Simulation summary

Crystal  Functional  Remark  Result
SiC(110) (F-43m) deposited on cubic CdSe(110)  r²SCAN+rVV10 with HSE06 band edges  -  barrier height for holes going from SiC to CdSe 0.01 eV; barrier height for electrons going from CdSe to SiC 0.84 eV
cubic Li2Te(111) on a cubic K2Se(111) substrate  r²SCAN+rVV10  -  W_sep 0.38 J/m^2; minimum interfacial distance 2.49 angstrom; interface dipole (ID) 1.59 eV
cubic MgPd(110) on a tetragonal Si3Ge(112) [diamond structure (110)] substrate  r²SCAN+rVV10 with HSE06 band edges  this method failed a lab check: a barrier's change between two metals on one substrate  barrier height ΦBn 0.49 eV; barrier height ΦBp 0.34 eV
fcc Cu(110) on a phase III KNO3(11-20) substrate  r²SCAN+rVV10  -  minimum interfacial distance 2.08 angstrom; interface dipole (ID) 1.47 eV
PdS2/PtTe2 van der Waals heterostructure  r²SCAN+rVV10  -  binding energy between the layers 15.97 meV/Å^2; separation between the two sheets 3.367 angstrom; interfacial dipole shift -0.002 eV
crystalline AlRu/a-Al2O3 interface  r²SCAN  a learned potential made the glass; this method failed its lab check  gate electrode EWF 4.426 eV
crystalline Os3Mo on amorphous Al2O3 with 4.5 O/nm² between them  r²SCAN with HSE06 band edges  a learned potential made the glass; doubtful  barrier height ΦBp 3.66 eV
rutile IrO2(101) on a tetragonal InPS4(100) substrate  r²SCAN+rVV10  -  minimum interfacial distance 1.78 angstrom; interface dipole (ID) -0.92 eV